DFT results

When the reaction Hf(OiPr)4 → C12H27HfO4* + H* (by C-H scission; Hf(OiPr)4 = tetraisopropoxohafnium) on clean tungsten (110) surface (supercell area of 1.48 nm²) is calculated with optB88-vdW//r²SCAN+rVV10 (remark: not checked against measurements), the reaction energy (from the separated reactants to the adsorbed products) is -4.00 eV.

We ran HSE06-D3(BJ)//r²SCAN+rVV10 with a ωB97M-V cluster correction on the reaction GeH3* + H* → GeH2* + H2(g) (elimination from an adsorbed fragment; the group's H leaves with the other site's H) at neighbouring atoms of two dimers in one row (Ge-GeH3 and Ge-H) on 2×1-reconstructed Si(001), otherwise H-terminated (surface supercell of 2.36 nm²) (remark: not checked against measurements) and found that its reaction energy (to the separated products) is 1.03 eV, its reaction energy (to the adsorbed products, before desorption) is 1.00 eV and its desorption energy of the gaseous product is 0.03 eV.